{"formula": "CaMnSi", "sg": "P4/nmm", "case": "Fe substituting for Mn, 25% Fe", "xc": "PBE", "average DOS within approximately ±0.4 eV of the Fermi level [states/eV per atom]": 0.672, "degree of spin polarisation around E_F [%]": -19.72, "net spin magnetization integrated over the cell [μ_B]": 7.51, "maximum site-projected spin moment [μ_B]": 2.244}
{"formula": "Ga4Ti2Zr", "sg": "#139", "case": "Vac_{Ga}[0], 28-atom host supercell", "xc": "r²SCAN", "average DOS within approximately ±0.4 eV of the Fermi level [states/eV per atom]": 0.681}
{"formula": "CHfN2Ti2", "sg": "#156", "case": "Zr_{Hf}, substituted fraction x = 1/4", "xc": "PBEsol", "average DOS within approximately ±0.4 eV of the Fermi level [states/eV per atom]": 0.353}
{"formula": "Ga3Te4", "sg": "#227", "xc": "PBE", "average DOS within approximately ±0.4 eV of the Fermi level [states/eV per atom]": 0.325, "VRH shear modulus G [GPa]": 11.45, "E_VRH [GPa]": 31.56, "single-crystal elastic constant C11 [GPa]": 48.89, "single-crystal elastic constant C12 [GPa]": 40.27, "single-crystal elastic constant C44 [GPa]": 21.49}
{"formula": "W3Mo2C2P3", "sg": "P3m1", "case": "Ta substituting for Mo (site 2 of 2), 25% Ta", "xc": "PBEsol+SOC", "average DOS within approximately ±0.4 eV of the Fermi level [states/eV per atom]": 0.349}
{"formula": "BCd2LaRu2", "sg": "#123", "case": "Ir_{Ru}, substituted fraction x = 1/8", "xc": "PBE", "average DOS within approximately ±0.4 eV of the Fermi level [states/eV per atom]": 0.609}
{"formula": "S4TaW", "sg": "#164", "case": "Br_{S} (site 4 of 4), substituted fraction x = 1/24", "xc": "r²SCAN+D3(BJ)", "average DOS within approximately ±0.4 eV of the Fermi level [states/eV per atom]": 0.297}
{"formula": "Fe5Mn", "sg": "#164", "case": "Cr_{Fe} (next to 6 Fe and 2 Mn), with 20% chromium", "xc": "r²SCAN+rVV10", "remark": "doubtful", "average DOS within approximately ±0.4 eV of the Fermi level [states/eV per atom]": 0.604, "degree of spin polarisation around E_F [%]": -19.18, "net spin magnetization integrated over the cell [μ_B]": 9.774, "maximum site-projected spin moment [μ_B]": 3.150}
{"formula": "CSi3", "sg": "#156", "case": "H_{i}[0], 36-atom host supercell", "xc": "LDA", "average DOS within approximately ±0.4 eV of the Fermi level [states/eV per atom]": 0.192}
{"formula": "HfN3TiZr", "sg": "#156", "case": "Ti_{Zr}[0], 24-atom host supercell", "xc": "PBEsol", "average DOS within approximately ±0.4 eV of the Fermi level [states/eV per atom]": 0.356}
{"formula": "Hf4S2Se8Ti", "sg": "#156", "xc": "r²SCAN+D3(BJ)", "average DOS within approximately ±0.4 eV of the Fermi level [states/eV per atom]": 0.085}
{"formula": "CN2TaW2", "sg": "#8", "case": "P_{N} (next to 3 Ta and 3 W), with 16.7% phosphorus", "xc": "PBEsol", "average DOS within approximately ±0.4 eV of the Fermi level [states/eV per atom]": 0.282}
{"formula": "B2 AlNi", "case": "Ga_{Al}, with 25% gallium", "xc": "LDA", "average DOS within approximately ±0.4 eV of the Fermi level [states/eV per atom]": 0.432}
{"formula": "AsGaIn2N2", "sg": "#5", "case": "Se_{N} (next to 2 Ga and 2 In), substituted fraction x = 1/10", "xc": "r²SCAN", "average DOS within approximately ±0.4 eV of the Fermi level [states/eV per atom]": 0.090}
{"formula": "Al8CoCu4NiPt2", "sg": "#42", "xc": "PBE", "average DOS within approximately ±0.4 eV of the Fermi level [states/eV per atom]": 0.305, "ΔE_mix vs. Pmm2 PtNiCu2Al4 and Pmm2 PtCoCu2Al4 [meV per atom]": 0.650}
{"formula": "Zr3CN2", "sg": "I4/mmm", "xc": "LAK", "average DOS within approximately ±0.4 eV of the Fermi level [states/eV per atom]": 0.249}
{"formula": "SiSn", "sg": "R-3m", "xc": "PBE", "average DOS within approximately ±0.4 eV of the Fermi level [states/eV per atom]": 0.238}
{"formula": "B2TaW", "sg": "#166", "case": "C_{i}[0], 28-atom host supercell", "xc": "PBE", "average DOS within approximately ±0.4 eV of the Fermi level [states/eV per atom]": 0.302}
{"formula": "RhPb2", "sg": "I4/mcm", "case": "neutral Rh vacancy, 24-atom cell", "xc": "r²SCAN", "average DOS within approximately ±0.4 eV of the Fermi level [states/eV per atom]": 0.556}
{"formula": "Ti4AlGeC2", "sg": "P-6m2", "case": "Hg substituting for Al, under -1.2% of biaxial strain in the (0001) plane (on the ordered crystal's own axes), 1 in 4", "xc": "PBE", "average DOS within approximately ±0.4 eV of the Fermi level [states/eV per atom]": 0.420}
{"formula": "C2SiTa", "sg": "#156", "case": "Vac_{Si}[0] (site 2 of 3), 36-atom host supercell", "xc": "AM05", "average DOS within approximately ±0.4 eV of the Fermi level [states/eV per atom]": 0.391}
{"formula": "SrAg4Sb2", "sg": "R-3m", "xc": "WC", "average DOS within approximately ±0.4 eV of the Fermi level [states/eV per atom]": 0.172}
{"formula": "ReSiTi", "sg": "#157", "case": "vanadium incorporated on the Re sublattice, substituted fraction x = 1/9", "xc": "PBEsol", "average DOS within approximately ±0.4 eV of the Fermi level [states/eV per atom]": 0.423}
{"formula": "Al4MoRu", "sg": "#65", "xc": "r²SCAN+rVV10", "average DOS within approximately ±0.4 eV of the Fermi level [states/eV per atom]": 0.810}
{"formula": "CHf5N4", "sg": "#87", "case": "H_{i}[0], 30-atom host supercell", "xc": "PW91", "average DOS within approximately ±0.4 eV of the Fermi level [states/eV per atom]": 0.267}
{"formula": "AuGa3HfZr", "sg": "#160", "case": "Sn_{Ga}, substituted fraction x = 1/12", "xc": "rev-vdW-DF2", "average DOS within approximately ±0.4 eV of the Fermi level [states/eV per atom]": 0.552}
{"formula": "Ag7Li", "sg": "#225", "case": "Ni_{Ag} (next to 12 Ag), substituted fraction x = 1/28", "xc": "LDA", "average DOS within approximately ±0.4 eV of the Fermi level [states/eV per atom]": 0.314}
{"formula": "C5NbTa2Ti2", "sg": "#160", "xc": "r²SCAN", "average DOS within approximately ±0.4 eV of the Fermi level [states/eV per atom]": 0.294}
{"formula": "W2MoGe2Si4", "sg": "Cm", "xc": "optB88-vdW", "average DOS within approximately ±0.4 eV of the Fermi level [states/eV per atom]": 0.169}
{"formula": "AsGa3NP", "sg": "#156", "xc": "SCAN", "average DOS within approximately ±0.4 eV of the Fermi level [states/eV per atom]": 0.075}
{"formula": "CuS3Sc2Se", "sg": "#187", "case": "Br_{Se}, substituted fraction x = 1/4", "xc": "LDA", "average DOS within approximately ±0.4 eV of the Fermi level [states/eV per atom]": 0.408, "net spin magnetization integrated over the cell [μ_B]": 0.000, "maximum site-projected spin moment [μ_B]": 0.000}
{"formula": "Cd3GeS4", "sg": "R3m", "case": "Ga substituting for Ge, 1 in 4", "xc": "PBEsol", "average DOS within approximately ±0.4 eV of the Fermi level [states/eV per atom]": 0.102}